First-principles data

crystal  symmetry  system  theory  remark  ΔE_f [eV atom⁻¹]  experiment
BaSrAl₄Ga₄  C2/m  -  DFT-PBE  -  -0.36  -
Sb₄Se₃Te₃  C2/m  -  PET-OMAD-S (machine-learned potential)  -  -0.18  -
Rb2ScInF6  Fm-3m  -  DFT-PBE  -  -3.03  -
Ga₂Al₂As₃P  Pm  -  WC  -  -0.41  -
SnGeSeTe  R3m  -  PET-MAD-S 1.6 (machine-learned potential)  -  -0.22  -
BiSb₃S₂Te₄  Cm  -  r²SCAN+D3(BJ)  doubtful: it includes the strain energy of another functional's geometry  -0.20  -
shandite Co₃Sn₂S₂  -  -  DFT-PBE  doubtful: it includes the strain energy of another functional's geometry  -0.33  -
Zr₂TaSi₉C₁₂  P31m  -  SevenNet-l3i5 (machine-learned potential)  -  -0.11  -
1T-platinum ditelluride  -  -  PET-OMat-S (machine-learned potential)  -  -0.43  formation enthalpy = -14 kcal/mol (298 K)
MgCeLuGe2  Cmmm  -  DFT-PBEsol  -  -0.69  -
HfZrBr₄Cl₄  P2  -  optB88-vdW  -  -1.96  -
Co₂PdNiGe₄  Pm  -  PET-OMat-S (machine-learned potential)  -  -0.29  -
In3Sn  Cmmm  -  DFT-PBE  -  0.01  -
WMoSe₄  C2/m  -  PBE+D3(BJ)  -  -0.62  -
Hf₄ZrS₁₀  C2/m  -  PBE+D3(BJ)  -  -1.69  -
Sn4Si3GeO16  Pmm2  -  MACE-MPA-0+D3(BJ) (machine-learned potential)  -  -2.18  -
Nb3Ga2  P4/mbm  -  PET-OMat-S (machine-learned potential)  -  -0.36  -
Y₂Lu₂S₃O₃  C2  -  DFT-PBEsol  doubtful: it includes the strain energy of another functional's geometry  -2.71  -
Cd3AlGaSnO8  Cm  -  DFT-PBE  -  -1.61  -
Zn₂PBr  R3m  -  PET-OMAD-S (machine-learned potential)  doubtful: it includes the strain energy of another functional's geometry  -0.40  -
Pd2Si  P-62m  -  DFT-r2SCAN  doubtful: it includes the strain energy of another functional's geometry  -0.68  formation enthalpy = -240.2 kJ/mol
As₂Se₃ (arsenic(III) selenide)  P2₁/c  -  r²SCAN+D3(BJ)  doubtful: it includes the strain energy of another functional's geometry  -0.11  formation enthalpy = -102.5 kJ/mol (monoclinic, 298.15 K)
MoTe₂ (molybdenum(IV) telluride)  P2₁/m  2D sheet, number of layers: 1  PET-OMat-S (machine-learned potential)  doubtful: it includes the strain energy of another functional's geometry  -0.26  -
Ca₄F₆BrCl  Pm  -  PET-MAD-S 1.6 (machine-learned potential)  -  -3.81  -